We ran r2SCAN on scandium antimonide (ScSb₂) in #62 and found that its average volume per atom is 24.7 Å3/atom. When Al₃Cu₂HfPdZr₂ in #38 is calculated with r2SCAN, the 5d-projected local density of states at the Fermi level per eV per hafnium atom is 0.72, the 4d-projected local density of states at the Fermi level per eV per zirconium atom is 0.80, the 4d-projected local density of states at the Fermi level per eV per palladium atom is 0.10, the 3d-projected local density of states at the Fermi level per eV per copper atom is 0.15 and the 3p-projected local density of states at the Fermi level per eV per aluminum atom is 0.20. When ScRuPtZn in Pmmm is calculated with r2SCAN, the ħω_p is 4.83 eV, the root-mean-square Fermi velocity is 5.91 ×10⁵ m/s, the interconnect figure of merit ρλ is 13.1 ×10⁻¹⁶ Ω m², the lowest free-carrier plasma energy is 3.95 eV, the max. plasma freq. is 5.29 eV and the product of bulk resistivity and mean free path (ρ_0λ) along the optimal axis is 10.5 ×10⁻¹⁶ Ω m². We ran r2SCAN+U on La2NiO4 in Cmce and found that its electron effective mass along the c axis is 0.69 mₑ, its electron effective mass along [100] is 0.87 mₑ and its electron effective mass along b is 1.8 mₑ. When WCr₅Ir₆ intermetallic in #10 is calculated with r2SCAN, the EFG tensor eigenvalue V_zz for W is 6.94 ×10²¹ V/m² and the electric field gradient asymmetry η at the tungsten nucleus is 0.61. When ZnNiGeO4 in Cmcm is calculated with r2SCAN+U, the average volume per atom is 10.8 Å3/atom. We ran r2SCAN on recoil-free γ-ray resonance absorption by iridium-193 in copper iridium telluride (CuIr₂Te₄) in #227 and found that its chemical isomer shift of Ir relative to iridium metal is -0.40 mm/s. We ran r2SCAN on lanthanum chromium oxide (La₂CrO₆) in #15 and found that its closest Cr–O contact distance is 1.63 Å and its closest La–O contact distance is 2.37 Å. When barium magnesium hydride (Ba₆Mg₇H₂₆) in #71 is calculated with r2SCAN, the G is 27.4 GPa, the E-modulus is 66.8 GPa, the Poisson's ratio is 0.22, the density is 3.31 g/cm3, the bulk modulus (K) is 39.1 GPa and the universal elastic anisotropy (A_U) is 0.80. When thallium scandium plutonium oxide (TlSc₂PuO₈) in #65 is calculated with r2SCAN, the energy separation to the next valence band of the same spin is 0.25 eV. When yttrium monosilicide in #63 is calculated with r2SCAN, the 4d-projected local density of states at the Fermi level per eV per yttrium atom is 0.81 and the 3p-projected local density of states at the Fermi level per eV per silicon atom is 0.21. We ran r2SCAN on protactinium technetium hydride (PaTcH₅) in #71 and found that its reflectivity (450 nm) is 48 %, its reflectivity (550 nm) is 45 %, its reflectivity (633 nm) is 48 % and its reflectivity (650 nm) is 47 %. When CrRh intermetallic in #65 is calculated with r2SCAN, the EFG tensor eigenvalue V_zz for Cr is 0.52 ×10²¹ V/m², the electric field gradient asymmetry η at the chromium nucleus is 0.77, the Cr quadrupolar coupling constant C_Q (absolute value) is 1.88 MHz, the highest Cr NQR frequency is 1.03 MHz, the EFG tensor eigenvalue V_zz for Rh is -1.78 ×10²¹ V/m² and the electric field gradient asymmetry η at the rhodium nucleus is 0.35. We ran r2SCAN+rVV10 shifted to the HSE06 gap on C₁₄H₁₂N₂O₂ in #7 and found that its real part of the refractive index for E ∥ b at 589 nm is 1.84, its refractive index at 589 nm in a direction 29° from the a axis is 1.99 and its index of refraction at 589 nm for light polarized 44° from the c-axis is 2.25. When Y6CTe2 in P21/c is calculated with r2SCAN+rVV10, the average volume per atom is 26.5 Å3/atom. We ran r2SCAN+rVV10 on C10H18CaCl2F2N2O4 in P21 and found that its average F Bader charge is -0.69 e. When chromium protactinium selenide (CrPaSe₄) in #15 is calculated with r2SCAN shifted to the HSE06 gap, the n_c(589 nm) is 4.07, the real part of the refractive index for E ∥ b at 589 nm is 4.39 and the n(589 nm) for E ⊥ bc is 4.43. When Rb2Li2PaSe4 in C2/m is calculated with r2SCAN+rVV10, the average Rb Bader charge is 0.80 e, the average Li Bader charge is 0.87 e, the average Pa Bader charge is 2.10 e and the average Se Bader charge is -1.36 e. When PtZnSn intermetallic in #62 is calculated with r2SCAN, the ρλ product along the least favorable axis is 12.9 ×10⁻¹⁶ Ω m². We ran r2SCAN on lanthanum palladium germanide (La₂Pd₂Ge) in #15 and found that its CIELAB lightness L* is 77, its CIELAB red-green coordinate a* is -1, its yellowness (b*) is 8 and its CIE 1976 a,b chroma is 8. We ran HSE06 + SOC on kesterite CZTSe and found that its largest eigenvalue of the hole effective mass tensor is 0.68 mₑ, its hole density-of-states effective mass is 0.80 mₑ and its N_v at 300 K is 1.8e+19 cm^-3. When copper gallium aluminum oxide (CuGaAlO₄) in #91 is calculated with r2SCAN shifted to the HSE06 gap, the n(E ⊥ c) at 589 nm is 1.96 and the n_c(589 nm) is 1.80. We ran r2SCAN+rVV10 on KAgSeCl6 in P312 and found that its energy offset between the first and second valence bands is 0.00 eV. When Zr₃Ag₂Ga₄ intermetallic in #12 is calculated with r2SCAN, the reflectivity (450 nm) is 45 %, the reflectivity (550 nm) is 48 %, the reflectivity (633 nm) is 51 % and the reflectivity (650 nm) is 52 %.